Simulation summary

PET-OMat-S (machine-learned potential) gives In7P6Sb (R3m) a cell volume per atom of 27.7 Å³ per atom.

DFT (PBEsol) predicts that Y6TaO12 (R-3) has a cell volume per atom of 13.3 Å³ per atom.